Calculated properties

Formula & Space group & System & Method & Remark & Result \\
\hline
reaction Ru(Me-amd)2(CO)2* → Ru(CH3NC(CH3)NCH2)(Me-amd)(CO)2* + H* on Al-terminated RuAl(100) precovered with 4.3 C2H5 per nm² & - & 1.61 nm² cell, Me-amd: N,N'-dimethylacetamidinate & r2SCAN+rVV10//rev-vdW-DF2 & the same calculation in rev-vdW-DF2 missed its lab check on clean surfaces' barriers & barrier height from the adsorbed reactant to the transition state 1.49 eV; transition-state level on the energy profile, with the gas-phase reactant as zero 0.35 eV \\
SnF$_{4}$ (001) surface & - & reaction Sn* + 4 F* + C2H6(g) → Sn vacancy + SnF3(C2H5)(g) + HF(g) at a top Sn atom (originally bonded to 6 F), 1.65 nm² cell & r2SCAN+rVV10 & this method missed its lab check on which materials etch & net reaction energy per atom removed 4.87 eV \\
fluorite CaF$_{2}$ & - & diffusion of interstitial Si, path: the lowest for long-range travel, charge 0 & HSE06 & a rival form or path lies close; not checked against measurements & lowest principal value of the elastic dipole difference, saddle point minus orientation-averaged ground state (positive = expansive) -4.5 eV; middle principal value of the elastic dipole difference between the transition state and the orientational average of the ground state, positive for expansion -1.4 eV; largest eigenvalue of ΔP$_{ij}$ = P$_{ij}$(saddle) − ⟨P$_{ij}$(ground state)⟩ averaged over orientations (positive for lattice expansion) 8.6 eV \\
CN adsorbed on Ru/Si-terminated CsCl-type RuSi(110) precovered with 14.4 Si per nm² & - & 0.97 nm² cell & rev-vdW-DF2 & the surface itself rearranges; an adsorbed state may be short-lived & d$_{min}$(C–Si), adsorbate C to surface Si 1.86 angstrom; length of the C–N bond in the adsorbed state 1.17 angstrom \\
missing oxygen atom near the interface of o-Hf$_{0.5}$Zr$_{0.5}$O$_{2}$(100) on a-Al$_{2}$O$_{3}$ & - & 3.4 Å into the amorphous Al2O3 from interface 1, at a site bonded to 3 Al & HISS & one site in one model; the defect moves or rebonds away from this site; a lower structure may be missing; the same calculation in HSE06 missed its lab check & thermodynamic transition level (+2/0) with respect to the valence band maximum of orthorhombic Hf$_{0.5}$Zr$_{0.5}$O$_{2}$ 5.44 eV \\
elementary step SiCl$_{2}$F$_{2}$* → SiCl$_{2}$F* + F* at the Co/Si-terminated (110) surface of CoSi$_{2}$ & - & - & rev-vdW-DF2 & DFT didn't follow the whole path & stretched Si-F bond length in the TS geometry (bond breaking) 1.78 angstrom; magnitude of the imaginary vibrational wavenumber at the saddle point, slab kept rigid 57 cm⁻¹; transition-state net Bader charge of the adsorbate -0.67 e; zero-point vibrational energy correction to the forward reaction barrier -0.05 eV \\
α-cristobalite SiO2(101) with 4.9 single silanols per nm² & - & band of the O-H stretch of weakly hydrogen-bonded OH bonded to Si (the lower in wavenumber of 2 such; one mode per cell) at the reacting site before the step O-H* + SiH2I2 → O-SiH2I* + HI, 1.6 nm² cell & rev-vdW-DF2 & not checked against measurements & infrared intensity per cell for polarization perpendicular to the surface 17 km/mol \\
homogeneous gas reaction in which Mo(CH$_{3}$)$_{3}$Cl$_{2}$ and Al(CH$_{3}$)$_{3}$ swap ligands to yield Mo(CH$_{3}$)$_{4}$Cl and Al(CH$_{3}$)$_{2}$Cl & - & - & CCSD(T)//ωB97X-D3(BJ) & not checked against measurements & Δ$_{r}$H(298 K) -35.7 kJ/mol \\
β-Ga2O3 & C2/m & K on Ga's site, charge +1, spin 3/2, on the Ga site with 4 O at a mean 1.84 Å, about C1 symmetry, nucleus: Ga with 6 O at 1.88 to 2.11 Å, 5.07 Å from the atom with the most spin & PBEsol on HSE06 geometries & a lower, rearranged state exists; the isotropic part lacks core polarization & ⁶⁹Ga isotropic hyperfine coupling -25.0 MHz; ⁶⁹Ga anisotropic hyperfine parameter b (A∥ = a + 2b) -0.19 MHz \\
oxidative attack of H$_{2}$O$_{2}$ on the Si–Si bond of SiH$_{2}$(SiH$_{3}$)–SiH$_{3}$ (a cluster representing silicon) in water & - & no further explicit waters, etchant at 1 mol/L, one-step oxidation & ωB97M-V/C-PCM//B3LYP-D4 & this method missed its lab check & free energy of the pre-reaction complex with respect to the isolated reactants at 25 °C 30.9 kJ/mol; activation Gibbs energy ΔG‡ with respect to separated reactants, 2 Si–O bonds forming as Si–Si and O–O bonds break, 25 °C 169.2 kJ/mol; free energy of the product complex with respect to the isolated reactants at 25 °C -477.6 kJ/mol \\
amorphous In-Ga-Zn oxide (In:Ga:Zn = 2:3:1) & - & In atom (bonded to 5 O; to 4 O without the defect; 2.59 Å from the defect) at interstitial H (charge +1; as a hydroxyl; nearest metals Ga at 2.5 Å, In at 2.6 Å, In at 2.6 Å, In at 2.8 Å and Zn at 3.2 Å) & HSE06 on r2SCAN geometries & such values missed their lab check, which had only other elements; a learned potential made the glass; includes a lasting rearrangement of the glass & nuclear quadrupole interaction constant C_Q(¹¹⁵In) -361 MHz \\
W(110) (clean surface) & - & N atom (in C8H21N2Si; bonded to 2 C and Si, and to W of the surface) of reacted SiH2(NEt2)2 (split into C8H21N2Si (on W) and H (on W)), coverage 0.67 per nm² & r2SCAN+rVV10 & other products may be lower & smallest bond length d(N–C) 1.45 angstrom; max. N-C bond distance 1.49 angstrom; r(N-Si) 1.85 angstrom; r(N_ads–W_surf) 2.21 angstrom; height h above the top non-H atom of the adsorbate-free slab 2.3 angstrom \\
ZnO & - & Cu$_\text{Zn}$–Mg$_\text{Zn}$, charge +1, spin 1, about C1 symmetry, nucleus: O with 1 Cu at 1.89 Å and 3 Zn at 1.99 to 2.04 Å, 1.89 Å from the atom with the most spin & HSE06 & - & smallest-magnitude principal value of the ¹⁷O hyperfine tensor 2.38 MHz; ¹⁷O HFC principal value A$_{ii}$ (second largest in magnitude) -7.36 MHz; principal component of A(¹⁷O) with the largest absolute value -28.6 MHz; core-polarisation term of the isotropic ¹⁷O HFCC 11.5 MHz \\
one adsorbed Fe atom on an Cu(100) substrate & - & - & transition-state theory on PBEsol with r2SCAN+rVV10's prefactor & the same calculation in r2SCAN+rVV10 missed its lab check on barriers & adatom hop rate per path along the easy diffusion direction at 25 °C 7.6 s⁻¹; adatom hop rate per path along the easy diffusion direction at 100 °C 1800 s⁻¹; adatom hop rate per path along the easy diffusion direction at 250 °C 870000 s⁻¹; adatom hop rate per path along the easy diffusion direction at 400 °C 2.7e+07 s⁻¹ \\
CH$_{3}$CNCH(CH$_{2}$)CH$_{2}$(a) → CH$_{2}$CH(CH$_{2}$)N(a) + CH$_{3}$C(a) at the Al-terminated NiAl(100) surface & - & - & rev-vdW-DF2 & - & stretched N-C bond length in the TS geometry (bond breaking) 2.24 angstrom; magnitude of the imaginary vibrational wavenumber at the saddle point, slab kept rigid 245 cm⁻¹; transition-state net Bader charge of the adsorbate -3.77 e; zero-point vibrational energy correction to the forward reaction barrier -0.09 eV \\
Au & Fm$\bar{3}$m & sulfur interstitial at the 60-degree dislocation with a 1/2⟨110⟩ Burgers vector, Burgers vector 1/2⟨110⟩, line along ⟨110⟩, glide plane (111), one defect per 8.7 Å of line & RPBE on PBEsol geometries & the same calculation in r2SCAN missed its lab check in other metals & binding energy to the dislocation (positive = attractive) 1.26 eV \\
monoclinic ZrO$_{2}$ & P2$_{1}$/c & C$_\text{O}$–Ga$_\text{Zr}$, charge 0, spin 1/2, on the O site with 3 Zr at a mean 2.09 Å, about C1 symmetry, nucleus: O with 3 Zr at 2.03 to 2.18 Å, 2.98 Å from the atom with the most spin & HSE06 & this charge is never the stable one & N$_{p}$↑ − N$_{p}$↓ in the atom's PAW sphere 0.011 electrons \\
dissociation of adsorbed HCHO into adsorbed CH$_{2}$ and O on Ir(111) at an EtCp precoverage of 1.9 nm⁻² & - & 1.61 nm² cell & harmonic transition-state theory on optB88-vdW//rev-vdW-DF2 & the same calculation in rev-vdW-DF2 missed its lab check on clean surfaces' barriers & 200 °C forward rate constant, log10(k/s⁻¹) 3.7; 300 °C forward rate constant, log10(k/s⁻¹) 5.4; 400 °C forward rate constant, log10(k/s⁻¹) 6.6 \\
amorphous indium gallium oxide with an atomic In:Ga ratio of 1:5 & - & O atom (bonded to 3 Ga at 1.87 to 1.99 Å), defect-free, quenched sample 4 & r2SCAN & such values missed their lab check; a learned potential made the glass & NQCC C_Q for ¹⁷O 3.36 MHz; electric field gradient asymmetry parameter 0.86 \\
antipolar orthorhombic (Pbca) Hf0.5Zr0.5O2 with Ga on 12.5% of the cation sites and compensating vacancies on 3.12% of the O sites & - & clamped to the polar phase's (111) plane at +2% biaxial strain, in its own lowest orientation, one quasi-random Hf14Zr14Ga4O62 cell & HSE06 on r2SCAN+rVV10 geometries & not checked against measurements; the polar phase is strongly distorted & ΔE vs. polar Pca21 film 52.9 meV per formula unit \\
SiMe2(NMe2)2 adsorbed on fluorinated bixbyite Y2O3(111), with 3.1 bridging F per nm² & - & coverage 0.52 per nm², intact & ωB97M-V//r2SCAN+rVV10 & not checked against measurements & energy of adsorption, negative when adsorption is favorable -1.48 eV \\
non-crystalline InGaZnO$_{4}$ & - & reaction Ga-O + HCl → Ga-Cl + H-O of one molecule with one Ga-O bond, at one 1.91 Å bond picked for a low transition state and for a low product, with the attacked Ga bonded to 5 O, and the leaving O to 3 Ga at angles of 125° and 131° to the bond & r2SCAN+rVV10 & a learned potential made the glass; other bonds change too; the molecule falls apart with no barrier; includes a lasting rearrangement of the glass & ZPVE contribution to the reaction energy ΔE$_{r}$ (w.r.t. the gas-phase reactant and guest-free glass) 0.15 eV \\
gas-phase dissociation GaMe3(thf) → GaMe3 + THF & - & thf: tetrahydrofuran & PBE0-D3(BJ)//ωB97X-D3(BJ) & not checked against measurements & bond dissociation energy D_0 0.57 eV \\
amorphous Ta2O5 with 4.7 OH per nm² & - & etch step *Ta + *OH + HCl(g) → *Ta-Cl + H2O(g) (HCl turning OH into H2O), 1.27 nm² cell & r2SCAN+rVV10 & one patch of a glass that a learned potential made; the saddle covers only a later part of the step; the surface is metastable, as it has a lower form & ΔZPE from the path's initial state to the transition state 0.05 eV; ΔZPE of the transition state relative to the separated reactants 0.17 eV \\